[transition-state theory on HSE06-D3(BJ)//r2SCAN+rVV10] hydroxylated m-ZrO₂(-111) with 4.5 bridging OH/nm², reaction [C5H7O2]* + Ru(EtCp)2 → EtCp* + [C5H7O2]Ru(EtCp)* (Ru(EtCp)2 = bis(ethylcyclopentadienyl)ruthenium) at a full inhibitor layer of acetylacetone (enol) (bound by Hacac + OH* → C5H7O2* + H2O; 3.0 per nm²), 1.33 nm² cell, gas at 10 Pa (remark: not checked against measurements; from a constrained structure, not a true saddle; with estimated vibrations): log10 of the rate constant of the reaction from the adsorbed state in s⁻¹ (250 °C) = -47.6
[r2SCAN+rVV10] initially bare amorphous Al2O3, after adsorbing 9.9 HF per nm², 1.11 nm² cell (remark: a rebuilt layer, which a real surface needn't reach; from a provisional projection; one patch of a glass that a learned potential made; the slab may be too thin): mean F-Al ICOHP (added F bonded to 1 Al) = -7.19 eV, mean F-Al bond order ICOBI (added F bonded to 1 Al) = 0.57